First-principles data

Task: estimate the r2SCAN+rVV10 result for Te-doped tetragonal HfO2 (P42/nmc) with 3.12% of the cation sites substituted (relaxed lattice parameters and positions (zero stress), one Hf31TeO64 SQS, no configurational averaging).
Answer: Q_Bader(Te), mean 2.50 e, Q_Bader(Hf), mean 2.74 e and Q_Bader(O), mean -1.36 e